Crystal  Symmetry  System  Functional  Result
Cs2TeOF4  Cmcm  -  r²SCAN+rVV10  formation enthalpy -2.52 eV atom⁻¹
BeZnSi2As4  #82  As_Si defect  the study of a defect in HSE06 (with r²SCAN's lattice and size correction)  HSE06 donor ionization energy 0.70 eV; EA − E_VBM of the defect (HSE06) 1.47 eV; HSE06-calculated depth ΔE of the deepest defect level from the closer of Ec and Ev 0.70 eV
Cd3W(H2PO3)8·4H2O  #1  -  r²SCAN+rVV10  K0 39 GPa
BaPd6Ga4  #187  -  DFT (r2SCAN)  volumetric mass density 9.27 g/cc; E_compound − E_competing phases 20 meV per atom; cohesion energy 4.15 eV atom⁻¹; total density of states (TDOS) at EF 0.41 per eV per atom
Mn3Fe  #47  (100) surface  DFT (r2SCAN)  surface energy γ 1.79 J/m²
FeCoAl2  P4/mmm  -  DFT (r2SCAN)  formation enthalpy -0.35 eV atom⁻¹
Bi2InO4F  #10  -  DFT (r2SCAN)  total magnetic moment per atom 0.00 μB per atom
BiGaTeO6  #149  (11-22) surface  r²SCAN+rVV10  surface energy γ 1.11 J/m²
Mg2SnGeN4  #7  (010) surface  r²SCAN+rVV10  VBM depth below vacuum 5.19 eV
CuPd(CN)4  #63  -  r²SCAN+rVV10  volumetric mass density 2.84 g/cc; E_compound − E_competing phases 457 meV per atom; cohesion energy 5.45 eV atom⁻¹
GdNiIn  #189  -  DFT (r2SCAN)  calculated energy gap 0.00 eV
Ag2InGaS4  I-4  (121) surface  DFT (r2SCAN)  surface energy γ 0.56 J/m²
Ti5Rh6Cu  Immm  -  DFT (r2SCAN)  K0 204 GPa
K3Bi2  C2/c  (11-1) surface  r²SCAN+rVV10  work function 2.68 eV
Sc7Mo12TcO48  P1  -  hybrid DFT (HSE06)  calculated lowest direct bandgap 1.34 eV
Ti3C2Bi  P63/mmc  -  DFT (r2SCAN)  volumetric mass density 7.48 g/cc; E_compound − E_competing phases 53 meV per atom; cohesion energy 6.00 eV atom⁻¹; total density of states (TDOS) at EF 0.49 per eV per atom